formula, space group, theory, remark, result, expt.
ordered GaSb₀.₁₂₅As₀.₈₇₅, F4̄3m, DFT (r2SCAN), -, "BTE-calculated LTC along the a axis at room temperature using r2SCAN 28.13 W/(m K); lattice contribution to the thermal conductivity along b at room temperature (Boltzmann transport, r2SCAN meta-GGA) 28.13 W/(m K); lattice contribution to the c-axis thermal conductivity at room temperature from Boltzmann transport theory at the r2SCAN level 28.13 W/(m K); Λ at κ_cum/κL = 0.5 (r2SCAN phonon BTE, 300 K) 258.0 nm; isotropic average of the lattice thermal conductivity tensor at room temperature without isotopic disorder (phonon Boltzmann equation, r2SCAN meta-GGA) 28.76 W/(m K); r2SCAN BTE 4ph share of heat-carrying phonon scattering at room temperature 9.0 %", -
Ag2Ga2SeS3, C2, DFT (r2SCAN), -, "BTE-calculated LTC along the a axis at room temperature using r2SCAN 0.76 W/(m K); lattice contribution to the thermal conductivity along b at room temperature (Boltzmann transport, r2SCAN meta-GGA) 0.74 W/(m K); lattice contribution to the c-axis thermal conductivity at room temperature from Boltzmann transport theory at the r2SCAN level 0.85 W/(m K); Λ at κ_cum/κL = 0.5 (r2SCAN phonon BTE, 300 K) 7.0 nm; isotropic average of the lattice thermal conductivity tensor at room temperature without isotopic disorder (phonon Boltzmann equation, r2SCAN meta-GGA) 0.77 W/(m K); r2SCAN BTE 4ph share of heat-carrying phonon scattering at room temperature 28.3 %", -
Ba3AlSb3, Cmce, r2SCAN+rVV10, -, "BTE-calculated LTC along the a axis at room temperature using r2SCAN 1.04 W/(m K); lattice contribution to the thermal conductivity along b at room temperature (Boltzmann transport, r2SCAN meta-GGA) 1.25 W/(m K); lattice contribution to the c-axis thermal conductivity at room temperature from Boltzmann transport theory at the r2SCAN level 1.24 W/(m K); Λ at κ_cum/κL = 0.5 (r2SCAN phonon BTE, 300 K) 24.1 nm; isotropic average of the lattice thermal conductivity tensor at room temperature without isotopic disorder (phonon Boltzmann equation, r2SCAN meta-GGA) 1.18 W/(m K); r2SCAN BTE 4ph share of heat-carrying phonon scattering at room temperature 6.7 %", -
Pb2AsI, R-3m, r2SCAN+rVV10, "without scattering by electrons; metallic, and in good metals electrons carry most of the heat; the lattice part leaves out scattering by electrons, so may be too high", "BTE-calculated LTC along the a axis at room temperature using r2SCAN 1.45 W/(m K); lattice contribution to the thermal conductivity along b at room temperature (Boltzmann transport, r2SCAN meta-GGA) 1.45 W/(m K); lattice contribution to the c-axis thermal conductivity at room temperature from Boltzmann transport theory at the r2SCAN level 1.06 W/(m K); isotropic average of the lattice thermal conductivity tensor at room temperature without isotopic disorder (phonon Boltzmann equation, r2SCAN meta-GGA) 1.32 W/(m K); LTC in the direction of easiest heat flow at room temperature from the phonon Boltzmann equation at the r2SCAN level 1.45 W/(m K)", -
SrGeSe₂, Pmc2₁, DFT (r2SCAN), -, "BTE-calculated LTC along the a axis at room temperature using r2SCAN 2.52 W/(m K); lattice contribution to the thermal conductivity along b at room temperature (Boltzmann transport, r2SCAN meta-GGA) 1.85 W/(m K); lattice contribution to the c-axis thermal conductivity at room temperature from Boltzmann transport theory at the r2SCAN level 1.27 W/(m K); Λ at κ_cum/κL = 0.5 (r2SCAN phonon BTE, 300 K) 11.0 nm; isotropic average of the lattice thermal conductivity tensor at room temperature without isotopic disorder (phonon Boltzmann equation, r2SCAN meta-GGA) 1.91 W/(m K); r2SCAN BTE 4ph share of heat-carrying phonon scattering at room temperature 7.6 %", -
3R-CuAlO₂, -, DFT (r2SCAN), -, "BTE-calculated LTC along the a axis at room temperature using r2SCAN 56.08 W/(m K); lattice contribution to the thermal conductivity along b at room temperature (Boltzmann transport, r2SCAN meta-GGA) 56.08 W/(m K); lattice contribution to the c-axis thermal conductivity at room temperature from Boltzmann transport theory at the r2SCAN level 74.37 W/(m K); Λ at κ_cum/κL = 0.5 (r2SCAN phonon BTE, 300 K) 82.8 nm; isotropic average of the lattice thermal conductivity tensor at room temperature without isotopic disorder (phonon Boltzmann equation, r2SCAN meta-GGA) 63.08 W/(m K); r2SCAN BTE 4ph share of heat-carrying phonon scattering at room temperature 9.8 %", "thermal conductivity 3.5 W/(m K) (delafossite, 298 K), thermal conductivity 3.5 W/(m K) (delafossite, 298 K, bulk material)"
LaCdSbO, P4/nmm, DFT (r2SCAN), -, "BTE-calculated LTC along the a axis at room temperature using r2SCAN 2.74 W/(m K); lattice contribution to the thermal conductivity along b at room temperature (Boltzmann transport, r2SCAN meta-GGA) 2.74 W/(m K); lattice contribution to the c-axis thermal conductivity at room temperature from Boltzmann transport theory at the r2SCAN level 1.70 W/(m K); Λ at κ_cum/κL = 0.5 (r2SCAN phonon BTE, 300 K) 21.7 nm; isotropic average of the lattice thermal conductivity tensor at room temperature without isotopic disorder (phonon Boltzmann equation, r2SCAN meta-GGA) 2.40 W/(m K); r2SCAN BTE 4ph share of heat-carrying phonon scattering at room temperature 8.4 %", -
LaAgO2, R-3m, DFT (r2SCAN), -, "BTE-calculated LTC along the a axis at room temperature using r2SCAN 7.70 W/(m K); lattice contribution to the thermal conductivity along b at room temperature (Boltzmann transport, r2SCAN meta-GGA) 7.70 W/(m K); lattice contribution to the c-axis thermal conductivity at room temperature from Boltzmann transport theory at the r2SCAN level 9.24 W/(m K); Λ at κ_cum/κL = 0.5 (r2SCAN phonon BTE, 300 K) 33.2 nm; isotropic average of the lattice thermal conductivity tensor at room temperature without isotopic disorder (phonon Boltzmann equation, r2SCAN meta-GGA) 8.25 W/(m K); r2SCAN BTE 4ph share of heat-carrying phonon scattering at room temperature 14.8 %", -
Y₃BiO₇, Cmcm, DFT (r2SCAN), -, "BTE-calculated LTC along the a axis at room temperature using r2SCAN 2.61 W/(m K); lattice contribution to the thermal conductivity along b at room temperature (Boltzmann transport, r2SCAN meta-GGA) 2.45 W/(m K); lattice contribution to the c-axis thermal conductivity at room temperature from Boltzmann transport theory at the r2SCAN level 3.39 W/(m K); Λ at κ_cum/κL = 0.5 (r2SCAN phonon BTE, 300 K) 27.6 nm; isotropic average of the lattice thermal conductivity tensor at room temperature without isotopic disorder (phonon Boltzmann equation, r2SCAN meta-GGA) 2.82 W/(m K); r2SCAN BTE 4ph share of heat-carrying phonon scattering at room temperature 19.4 %", -
Ca₃Al₂Sn₂SiO₁₂, I4₁/acd, DFT (r2SCAN), -, "BTE-calculated LTC along the a axis at room temperature using r2SCAN 6.64 W/(m K); lattice contribution to the thermal conductivity along b at room temperature (Boltzmann transport, r2SCAN meta-GGA) 6.64 W/(m K); lattice contribution to the c-axis thermal conductivity at room temperature from Boltzmann transport theory at the r2SCAN level 7.28 W/(m K); Λ at κ_cum/κL = 0.5 (r2SCAN phonon BTE, 300 K) 62.5 nm; isotropic average of the lattice thermal conductivity tensor at room temperature without isotopic disorder (phonon Boltzmann equation, r2SCAN meta-GGA) 6.91 W/(m K); r2SCAN BTE 4ph share of heat-carrying phonon scattering at room temperature 3.7 %", -
Zn₂SiO₄-III, -, DFT (r2SCAN), -, "BTE-calculated LTC along the a axis at room temperature using r2SCAN 8.86 W/(m K); lattice contribution to the thermal conductivity along b at room temperature (Boltzmann transport, r2SCAN meta-GGA) 12.90 W/(m K); lattice contribution to the c-axis thermal conductivity at room temperature from Boltzmann transport theory at the r2SCAN level 12.85 W/(m K); Λ at κ_cum/κL = 0.5 (r2SCAN phonon BTE, 300 K) 117.4 nm; isotropic average of the lattice thermal conductivity tensor at room temperature without isotopic disorder (phonon Boltzmann equation, r2SCAN meta-GGA) 11.85 W/(m K); r2SCAN BTE 4ph share of heat-carrying phonon scattering at room temperature 8.0 %", -
Ag₂CdGeTe₄, I4̄, r2SCAN+rVV10, -, "BTE-calculated LTC along the a axis at room temperature using r2SCAN 0.84 W/(m K); lattice contribution to the thermal conductivity along b at room temperature (Boltzmann transport, r2SCAN meta-GGA) 0.84 W/(m K); lattice contribution to the c-axis thermal conductivity at room temperature from Boltzmann transport theory at the r2SCAN level 0.78 W/(m K); Λ at κ_cum/κL = 0.5 (r2SCAN phonon BTE, 300 K) 30.7 nm; isotropic average of the lattice thermal conductivity tensor at room temperature without isotopic disorder (phonon Boltzmann equation, r2SCAN meta-GGA) 0.83 W/(m K); r2SCAN BTE 4ph share of heat-carrying phonon scattering at room temperature 30.0 %", -